## vanadium disilicide (#180), H bound to the V vacancy, H coordinated by 1 V and 2 Si, vacancy formation energy included, H referenced to H<sub>2</sub> gas and removed V to elemental V
r²SCAN results
remark: not checked against measurements
E<sub>sol</sub> (no ZPE): 3.77 eV
zero-point-corrected energy of solution ΔE<sub>sol</sub>: 3.82 eV

## product complex of the gas-phase protolysis Rh(C2H4)2(acac) + CH3OH → Rh(C2H4)2(CH3O) + Hacac, singlet; Hacac: acetylacetone (enol), acac: acetylacetonate
ωB97X-D3(BJ) results
scissile Rh–O bond distance: 2.18 Å
Mayer bond order for the rhodium–oxygen bond that undergoes cleavage in the reaction: 0.17
scissile H–O bond distance: 3.89 Å
Mayer bond order for the hydrogen–oxygen bond that undergoes cleavage in the reaction: 0.00
Rh-O bond distance (bond that forms during the reaction): 1.97 Å
MBO(Rh–O) for the bond formed during the reaction: 0.56

## orthorhombic Pca2_1 ZrO<sub>2</sub> with La and Ce on 6.25% and 3.12% of the cation sites and compensating V_O on 1.56% of the O sites, fully relaxed Zr<sub>29</sub>La<sub>2</sub>CeO<sub>63</sub> supercell, one special quasi-random structure
HSE06 on r2SCAN+rVV10 geometries results
remark: not checked against measurements
calculated energy gap (counting any defect levels): 3.96 eV

## HfO2/SiO2 on Si(001) (model 2), mean line of the regular Si atoms inside the amorphous SiO2 on the channel's upper face in a stack
r2SCAN ΔSCF on HSE06 geometries results
remark: one small model of the interface; includes this model's interface dipole
Si 2p BE (vs. Si VBM, calibrated to one measured line): 103.43 eV

## M-phase (P21/c) Hf<sub>0.5</sub>Zr<sub>0.5</sub>O<sub>2</sub> (111) film with 5 layers of metal ions and vacuum on both sides, interleaved Hf and Zr planes, top and bottom surfaces each with 5 H<sub>2</sub>O adsorbed per 49 Å² cell
PBEsol on r2SCAN+rVV10 geometries results
remark: the same calculation in r2SCAN+rVV10 missed its lab check
surface energy (mean of both faces, relative to the crystal and free H2O at 0 K): -0.53 J m⁻²
[E(slab + n H<sub>2</sub>O) − E(bare slab) − n E(H<sub>2</sub>O)]/n: -1.145 eV

## Al(CH3CH(CH2)CH3)2(Me-amd) adsorbed on Al/Sc-terminated Al3Sc(111), Me-amd: N,N'-dimethylacetamidinate
rev-vdW-DF2 results
remark: this method missed its lab check
E<sub>ads</sub> (negative if bound): -1.59 eV
formation energy referenced to solid Al and gas-phase CH<sub>4</sub>, NH<sub>3</sub> and H<sub>2</sub>: 6.85 eV

## H<sub>3</sub>PO<sub>4</sub>-mediated Si–O bond scission in the SiO<sub>2</sub> model cluster Si(OH)<sub>3</sub>-OSi(OH)<sub>3</sub> in water, 3 additional explicit water molecules, 1 M etchant, associative mechanism
ωB97M-V/SMD//B3LYP-D4 results
remark: this method missed its lab check
complexation free energy at 25 °C (reactant complex minus separated reactants): 15.5 kJ mol⁻¹
Gibbs free energy of the first intermediate (adduct) relative to the separated reactants at 25 °C: 61.3 kJ mol⁻¹
relative free energy at 25 °C of the adduct formed as the second intermediate, with the sum of the isolated reactants set to zero: 74.7 kJ mol⁻¹
G<sub>rel</sub> of the product complex (25 °C, reference: infinitely separated reactants): 19.8 kJ mol⁻¹

## surface decomposition of SiH<sub>2</sub>CH<sub>3</sub>* to SiHCH<sub>3</sub>* + H* on the Si termination of TaSi<sub>2</sub>(10-12)
harmonic transition-state theory on r2SCAN+rVV10//rev-vdW-DF2 results
remark: the same calculation in rev-vdW-DF2 missed its lab check on barriers; further bonds break past the saddle
log10(k<sub>1</sub>/s⁻¹), forward step, T = 200 °C: 13.0
log10(k<sub>1</sub>/s⁻¹), forward step, T = 300 °C: 13.1
log10(k<sub>1</sub>/s⁻¹), forward step, T = 400 °C: 13.1

## gas-phase reaction Hf(CH3O)3Cp + SiH3OH → Hf(OSiH3)(CH3O)3 + CpH, second reactant: a molecular model of a lone silanol, in its smallest model; surface modeled: silica
transition-state theory with Eckart tunneling on ωB97M-V//ωB97X-D3(BJ) results
remark: not checked against measurements
log₁₀ reaction probability per collision (100 °C, high-pressure limit): -12.0
log₁₀ reaction probability per collision (200 °C, high-pressure limit): -10.8
log₁₀ reaction probability per collision (300 °C, high-pressure limit): -10.0
log₁₀ reaction probability per collision (400 °C, high-pressure limit): -9.4

## dissociation of adsorbed CH<sub>3</sub>CN into adsorbed CH<sub>2</sub>CN and H on Co(0001)
r2SCAN+rVV10//rev-vdW-DF2 results
remark: not checked against measurements
reaction energy E<sub>rxn</sub>, non-interacting separate adsorbates: 0.44 eV

## anatase titanium dioxide (#141), rhenium substitutional on titanium (Re<sub>Ti</sub>)
r2SCAN with HSE06 band edges results
zero-phonon transition energy for hole capture by the q = +2 defect: 2.28 eV
relaxation energy for hole capture in charge state +2: 0.86 eV
mean phonon energy of the q → q + 1 hole-capture transition with q = +2: 79 meV
Huang–Rhys factor S (lower bound, hole capture, q = +2): 10.8
classical energy barrier for hole capture by multiphonon emission at charge +2: 0.59 eV
PL FWHM (300 K, hole capture, initial charge +2): 0.64 eV

## clean Si(001)-2×1, strained by −1.5% in its plane, reaction Al (adatom) + Si (top layer) → Al (top layer) + Si (adatom) (an adatom's exchange into the top layer), 2.29 nm² cell
HSE06-D3(BJ)//r2SCAN+rVV10 results
remark: not checked against measurements; a lower path may exist
ΔE‡: 1.68 eV
reverse barrier relative to an intermediate state: 1.30 eV

## initially clean Mo(110) after adsorption of 7.2 N atoms per nm², reaction 1/2 N2(g) → N(surface), 0.84 nm² slab cell
r2SCAN+rVV10 results
remark: this method missed its lab check
ΔE<sub>r</sub> averaged over coverage from 0 to this value: -1.92 eV
average ΔE of reaction over the coverage range from 4.8 per nm² to the present coverage: -1.71 eV

## amorphous In-Ga-Zn-O (In:Ga:Zn = 1:3:6), Zn atom (bonded to 5 O; 3.50 Å from the defect) at interstitial H (charge +1; as a hydroxyl; nearest metals Ga at 2.4 Å, Zn at 2.4 Å, Ga at 2.6 Å, In at 2.9 Å and Ga at 3.1 Å)
r²SCAN results
remark: such values missed their lab check; a learned potential made the glass
⁶⁷Zn quadrupole coupling constant (C_Q): -26.6 MHz
η (EFG): 0.77

## carbon (#227), hydrogen-nitrogen pair (H<sub>i</sub>–N<sub>C</sub>), charge +1, spin 1/2, about C3v symmetry, nucleus: C with 4 C at 1.53 to 1.56 Å, 2.53 Å from the atom with the most spin, mean of 6 alike
DD-PBE0 on HSE06 geometries results
isotropic ¹³C hyperfine coupling constant: 6.40 MHz
b(¹³C) (where A∥ = a + 2b): 1.01 MHz
spin-up minus spin-down electron count in the atom's Voronoi cell: 0.006 electrons

## aqueous cleavage of the Si-O bond of SiF2-O in the ring SiF2O(SiH2O)3 (a cluster model of SiO2) by F⁻, 3 additional explicit water molecules, 1 M etchant, associative mechanism
PBE0-D3(BJ)/SMD//B3LYP-D4 results
remark: this method missed its lab check
complexation free energy at 25 °C (reactant complex minus separated reactants): 27.7 kJ mol⁻¹
Gibbs free energy of the first intermediate (adduct) relative to the separated reactants at 25 °C: -6.5 kJ mol⁻¹
ΔG of TS2 vs. separated reactants (Si–O formation, 25 °C): 16.3 kJ mol⁻¹
relative free energy at 25 °C of the adduct formed as the second intermediate, with the sum of the isolated reactants set to zero: 9.8 kJ mol⁻¹
TS3 Gibbs energy vs. free reactants (3 H transfers, 25 °C): 41.8 kJ mol⁻¹
relative Gibbs energy of intermediate 3 (adduct, 25 °C, separated reactants = 0): 30.7 kJ mol⁻¹

## amorphous InGaZnO4, O atom (bonded to 1 In, 1 Ga and 2 Zn; 3.52 Å from the defect) at interstitial H (charge -1; as a hydroxyl; nearest metals Ga at 2.4 Å, In at 2.6 Å, Ga at 2.7 Å, Zn at 2.8 Å and In at 3.3 Å)
r²SCAN results
remark: such values missed their lab check; a learned potential made the glass; it may ionize in a larger cell; metals trap two of the electrons, and in HSE06 such forms are almost never as stable as charge +1
¹⁷O C_Q: -2.07 MHz
η (EFG): 0.49

## amorphous SiO<sub>2</sub> with 4.1×10¹⁴ OH/cm², reaction O-[C8H11O2Si]* + MoO2Cl2 → O-MoOCl2(O[C8H11O2Si])* at a full inhibitor layer of trimethoxy(phenyl)silane (bound by SiPh(OMe)3 + H* → SiC8H11O2* + CH4O; 2.1 per nm²), less one molecule per cell,, in-plane cell area 1.45 nm²
r2SCAN+rVV10 results
remark: one patch of a glass that a learned potential made; the reference layer relaxed to a lower form; the slab has a lower form
Bader charge on the reacting Si atom in the transition state: 3.22 e
Bader charge on the reacting Mo atom in the transition state: 2.55 e

## aqueous conversion of [Cd(OH)2(H2O)3] (distorted square pyramidal, singlet) to [Cd(OH)2(H2O)2] (seesaw, singlet), water gained or lost referenced to the liquid
ωB97M-V/SMD//B3LYP-D4 with no outer waters results
remark: not checked against measurements
ΔG⦵ at 25 °C: -2.9 kJ mol⁻¹

## isolated system of one neutral palladium atom and one neutral rhenium atom, lowest-lying state found, measured from the free-atom dissociation limit
scalar-relativistic Hartree-Fock results
remark: not checked against measurements
interatomic potential at 0.4 Å: 7766.7 eV
interatomic potential at 0.45 Å: 5368.5 eV
interatomic potential at 0.5 Å: 3797.5 eV
interatomic potential at 0.6 Å: 2051.3 eV
interatomic potential at 0.7 Å: 1175.3 eV
interatomic potential at 0.8 Å: 685.0 eV

## amorphous Ga-Zn oxide (Ga:Zn = 2:1), O atom (bonded to 2 Ga and 2 Zn at 1.86 to 2.33 Å), defect-free, quenched sample 1
HSE06 on r2SCAN geometries results
remark: such values missed their lab check; a learned potential made the glass
¹⁷O C_Q: -4.12 MHz

## clean (010) face of orthorhombic NiSi (Pnma, shortest axis b), Ge atom (bonded to 3 H, and to 2 Ni of the surface) of intact adsorbed GeH4, adsorbate coverage of 0.89 per nm²
r2SCAN+rVV10 results
remark: the thin slab distorts; the surface is metastable, as it has a lower form; partly dissociated, with a bond stretched by over 18%; at best metastable, as a reacted form is lower
min. Ge-H bond distance: 1.53 Å
maximum Ge–H bond length: 1.80 Å
min. Ge-Ni bond length (to surface): 2.35 Å
Ge-Ni bond length to surface (max): 2.41 Å
Δz above the uppermost heavy atom of the adsorbate-free surface: 2.2 Å

## gaseous MoO2, name: molybdenum dioxide
binary-encounter-Bethe (BEB) theory on Hartree-Fock orbitals with an ωB97M-V threshold results
remark: not checked against measurements; Hartree-Fock's electronic state may differ from DFT's
total electron ionization cross section at 70 eV: 7.26 Å²
total electron ionization cross section at 100 eV: 7.33 Å²
total electron ionization cross section at 200 eV: 6.20 Å²
total electron ionization cross section at 500 eV: 3.85 Å²
total electron ionization cross section at 1000 eV: 2.39 Å²

## NH3 adsorbed on Ru(0001)
optB88-vdW//rev-vdW-DF2 results
remark: the same calculation in rev-vdW-DF2 missed its lab check on binding energies
harmonic free energy of adsorption at 10 Pa and 200 °C: -0.04 eV
harmonic free energy of adsorption at 10 Pa and 300 °C: 0.18 eV
harmonic free energy of adsorption at 10 Pa and 400 °C: 0.39 eV